Crystal & Symmetry & Case & Method & Remark & Binding energy E$_b$ in the most energetically favorable arrangement identified (positive values indicate attraction) [eV] \\
\hline
Al & Fm$\bar{3}$m, #225 & Cu_Al-B_i pair, periodic simulation cell of 108 sites & PBEsol on rescaled r²SCAN geometries & not checked against measurements; may not be converged with the k-mesh & 0.046 \\